First-principles data

amorphous SiO2 film surface with an areal OH density of 4.1/nm², HfI4 adsorbed on a full inhibitor layer of bis(dimethylamino)dimethylsilane (bound by SiMe2(NMe2)2 + H* → SiC4H12N* + C2H7N; 2.1 per nm²), cell footprint 1.45 nm² by transition-state theory on r²SCAN+rVV10 (remark: not checked against measurements; one patch of a glass that a learned potential made; the slab has a lower form; with estimated vibrations) => Arrhenius activation energy of molecular desorption at 250 °C 0.66 eV, log10 of the frequency factor for molecular desorption in s⁻¹ at 250 °C 18.5, 150 °C rate constant for desorption as the intact molecule, as log10(k/s⁻¹) 10.6, 250 °C rate constant for desorption as the intact molecule, as log10(k/s⁻¹) 12.2
a-Si3N4 surface bearing 4.3 NH2 groups and 4.3 NH groups per nm², (dimethylamino)dimethyl(octyl)silane adsorbed, cell footprint 2.33 nm² by transition-state theory on ωB97M-V//r²SCAN+rVV10 (remark: not checked against measurements; one patch of a glass that a learned potential made; the slab has a lower form) => Arrhenius activation energy of molecular desorption at 250 °C 1.12 eV, 150 °C rate constant for desorption as the intact molecule, as log10(k/s⁻¹) 6.9, 250 °C rate constant for desorption as the intact molecule, as log10(k/s⁻¹) 9.4, 350 °C rate constant for desorption as the intact molecule, as log10(k/s⁻¹) 11.1, 450 °C rate constant for desorption as the intact molecule, as log10(k/s⁻¹) 12.3